Calculated properties

CaPd3Cu8 (P3m1)
functional: DFT-r2SCAN
ΔHf: -0.1 eV per atom

Tl2CeBiS4 (P2/m)
functional: r2SCAN+rVV10
ΔHf: -1.1 eV per atom

C14H15ClN2O2S (P-1, no. 2)
functional: r2SCAN+rVV10
ΔHf: -0.2 eV per atom

MnSn4Se5 (I4, no. 79)
functional: r2SCAN+rVV10
ΔHf: -0.5 eV per atom

Sc2IrPtAl4 (Amm2)
functional: DFT-r2SCAN
ΔHf: -1.0 eV per atom

Ba5PBr5 (C2/m, no. 12)
functional: r2SCAN+rVV10
ΔHf: -2.0 eV per atom

Y2CoCrO6 (P21/c, no. 14)
functional: r2SCAN+U
ΔHf: -2.9 eV per atom

MgCu4Zn8 (I4/mmm)
functional: DFT-r2SCAN
ΔHf: -0.1 eV per atom

La6Ni2Cu (Immm, no. 71)
functional: DFT-r2SCAN
ΔHf: -0.2 eV per atom

Fr2OsBrClF4 (Fmm2, no. 42)
functional: DFT-r2SCAN
ΔHf: -2.1 eV per atom

Ni2RhSb6 (P-31m)
functional: DFT-r2SCAN
ΔHf: -0.3 eV per atom

Na2BiInO4 (P2/m, no. 10)
functional: DFT-r2SCAN
ΔHf: -1.6 eV per atom

CaRh2Sn (Fm-3m, no. 225)
functional: DFT-r2SCAN
ΔHf: -0.6 eV per atom

YCu6Ga4 (P-6m2)
functional: DFT-r2SCAN
ΔHf: -0.3 eV per atom

C32H36Al2Cl2CrN2S2 (P-1, no. 2)
functional: r2SCAN+rVV10
ΔHf: -0.1 eV per atom

Na2VF6 (C2/m, no. 12)
functional: r2SCAN+U
ΔHf: -3.1 eV per atom

Gd2Cu(SO4)2(TeO3)2 (P-1)
functional: DFT-r2SCAN
ΔHf: -2.0 eV per atom

EuSn2Br6 (R-3m, no. 166)
functional: r2SCAN+rVV10
ΔHf: -1.3 eV per atom

MgFeAlO4 (P4122, no. 91)
functional: r2SCAN+U
ΔHf: -2.7 eV per atom

double perovskite Ca2GaNbO6
functional: DFT-r2SCAN
ΔHf: -3.0 eV per atom

Sc4RhPd2Zn (R-3m)
functional: DFT-r2SCAN
ΔHf: -0.8 eV per atom

Y8ZnGe3Te4 (R-3m, no. 166)
functional: r2SCAN+rVV10
ΔHf: -1.3 eV per atom

KBiZnSe3 (P21/m)
functional: r2SCAN+rVV10
ΔHf: -0.9 eV per atom

RbTlTcCl6 (P-31c)
functional: r2SCAN+rVV10
ΔHf: -1.4 eV per atom

C3H16Cd2N2O14S3 (P-1, no. 2)
functional: r2SCAN+rVV10
ΔHf: -1.0 eV per atom

Li2Cr2O7·2H2O (C2/c, no. 15)
functional: DFT-r2SCAN
ΔHf: -1.7 eV per atom

CuNi2AsO6 (P1, no. 1)
functional: r2SCAN+U
ΔHf: -1.1 eV per atom

Rb2Ag2SnTe4 (Fmm2, no. 42)
functional: r2SCAN+rVV10
ΔHf: -0.6 eV per atom

C14 HfFe2 (P63/mmc, no. 194)
functional: DFT-r2SCAN
ΔHf: -0.2 eV per atom

TaSe3 (Pmmn, no. 59)
functional: r2SCAN+rVV10
ΔHf: -0.7 eV per atom

Ti2NiC (Cmcm)
functional: DFT-r2SCAN
ΔHf: -0.7 eV per atom

Ba4PoSe3 (Pmmm)
functional: r2SCAN+rVV10
ΔHf: -2.2 eV per atom